Simulation summary

PBE0-D3(BJ)/SMD//B3LYP-D4 gives the aqueous cleavage of the Si-O bond of SiF3-OH by H3PO4 (3 further explicit waters, etchant at 1 mol/L, associative path) (remark: this method missed its lab check; the change with temperature is unreliable; rough, as its top isn't a saddle) a log10 of the Eyring rate per bond in s⁻¹ (80 °C, 1 mol/L of etchant) of 5.3 and a log10 of the Eyring rate per bond in s⁻¹ (160 °C, 1 mol/L of etchant) of 5.0.
ωB97M-V/C-PCM//B3LYP-D4 predicts that the aqueous oxidation of the Si-H bond of Si(OH)-H on an edge of a ten-atom cage cut from silicon and capped with H, as on a (100) face (a cluster model of silicon) by H2O2 with F⁻ (microsolvated by 3 additional waters, 1 M etchant with its components preassociated, oxidation via a stepwise route) (remark: this method missed its lab check; the change with temperature is unreliable) has a log10 of the Eyring rate per bond in s⁻¹ (80 °C, 1 mol/L of preassociated etchant) of -1.5.
PBE0-D3(BJ)/SMD//B3LYP-D4 predicts that the cleavage of the B–O bond in the borosilicate glass model cluster B(OH)₂–OSi(OH)₃ by aqueous F⁻ (4 additional explicit water molecules, 1 M etchant, associative mechanism) (remark: this method missed its lab check; the change with temperature is unreliable) has a log10 of the Eyring rate per bond in s⁻¹ (80 °C, 1 mol/L of etchant) of 3.4.
DLPNO-CCSD(T)/CBS//B3LYP-D4 plus ωB97M-V/SMD solvation predicts that the aqueous cleavage of the Si-H bond of Si(CH3)3-H (a cluster model of hydrogen-rich SiC or SiCO) by F⁻ (3 further explicit waters, etchant at 1 mol/L, associative path) (remark: this method missed its lab check; the change with temperature is unreliable) has a log10 of the Eyring rate per bond in s⁻¹ (80 °C, 1 mol/L of etchant) of -5.6.
r2SCAN-D4/SMD//B3LYP-D4 predicts that the aqueous cleavage of the Si-N bond of SiCl(OH)2-NHSiH3 (a cluster model of nitride with leftover Cl) by OH⁻ with N(CH3)4⁺ (3 more waters included explicitly, 1 mol dm⁻³ etchant with its components already associated, proceeds associatively) (remark: this method missed its lab check; the change with temperature is unreliable; ωB97M-V's Si-N barriers are far below those from measured etch rates) has a log10 of the Eyring rate per bond in s⁻¹ (80 °C, 1 mol/L of preassociated etchant) of 3.1.
LC-ωPBE-D3(BJ)/SMD//B3LYP-D4 predicts that the aqueous cleavage of the Ge-Ge bond of GeH₂(OH)-GeH₃ (a cluster model of germanium) by acid hydrolysis with H₃O⁺ (1 M etchant, +3 explicit H2O, direct reaction, no adduct formed) (remark: this method missed its lab check; the change with temperature is unreliable; probably too high, as the hydronium must stay beside the bond; ωB97M-V's barriers for Ge and SiGe are far above those from measured etch rates) has a log10 of the Eyring rate per bond in s⁻¹ (80 °C, 1 mol/L of etchant) of -17.5 and a log10 of the Eyring rate per bond in s⁻¹ (160 °C, 1 mol/L of etchant) of -13.6.
PBE0-D3(BJ)/SMD//B3LYP-D4 gives aqueous Si-O hydrolysis of low-k OSG (cluster model Si(CH₃)₂F-OSiH₃) (3 additional explicit water molecules, pure water, associative mechanism) (remark: this method missed its lab check; the change with temperature is unreliable) a log10 of the Eyring rate per bond in s⁻¹ (80 °C, in pure water) of -2.3 and a log10 of the Eyring rate per bond in s⁻¹ (160 °C, in pure water) of -1.0.
PBE0-D3(BJ)/SMD//B3LYP-D4 gives the reaction SiF₃-OSn(OH)₃ + OH⁻ (aqueous Si–O cleavage, Sn silicate cluster model) (3 additional explicit water molecules, 1 M etchant, associative mechanism) (remark: this method missed its lab check; the change with temperature is unreliable; the metal has fewer neighbors than in many solids, so may react far more easily than its film; the metal may hold too few waters; forms with a further bridge, which can be much lower, were left out) a log10 of the Eyring rate per bond in s⁻¹ (80 °C, 1 mol/L of etchant) of 8.1.